Compound  Case  Theory  Remark  Result
Ag at the Σ3 (111)[1-10] symmetric tilt grain boundary in bcc Mo  substituting for Mo, 5.82 solute atoms per nm²  LAK + Landauer transport  the same calculation in r2SCAN missed its lab check on pure metals' clean boundaries; may not be converged  excess specific resistance relative to the clean boundary 0.619 fΩ m²; specific resistance (resistance × area) 1.43 fΩ m²; mean electron reflection probability 62.3 %; ballistic Landauer conductance per unit area 0.4372 ×10¹⁵ S/m²
interstitial C solute at the asymmetric θ-CuAl<sub>2</sub> grain boundary with boundary planes (-5 -3 4) and (-3 2 1) and misorientation angle 31°  MLIP stability rank 68/95 (rank 1 most stable), solute coverage 0.91 atoms/nm²  PBEsol + Landauer transport  the same calculation in r2SCAN missed its lab check on pure metals' clean boundaries; it moved off that site as it relaxed  excess specific resistance relative to the clean boundary 0.113 fΩ m²; specific resistance (resistance × area) 1.04 fΩ m²; ⟨R⟩ for electrons impinging from the (-5 -3 4) grain 51.3 %; ⟨R⟩ for electrons impinging from the (-3 2 1) grain 49.8 %; ballistic Landauer conductance per unit area 0.4842 ×10¹⁵ S/m²
Al-decorated Σ7(321)/[-111] STGB in fcc-Cu  substitutional solute on the Cu site, 4.18 atoms nm⁻²  r2SCAN + Landauer transport  this method missed its lab check on pure metals' clean boundaries; may not be converged  excess specific resistance relative to the clean boundary 0.045 fΩ m²; specific resistance (resistance × area) 0.202 fΩ m²; mean electron reflection probability 18.7 %; ballistic Landauer conductance per unit area 0.9295 ×10¹⁵ S/m²
Si_Al substitution at the Σ3 (112)[1-10] STGB in CsCl-type NiAl  GB solute coverage = 2.49 atoms nm⁻²  LAK + Landauer transport  the same calculation in r2SCAN missed its lab check on pure metals' clean boundaries; may not be converged  excess specific resistance relative to the clean boundary 0.040 fΩ m²; specific resistance (resistance × area) 0.346 fΩ m²; mean electron reflection probability 26.5 %; ballistic Landauer conductance per unit area 0.7678 ×10¹⁵ S/m²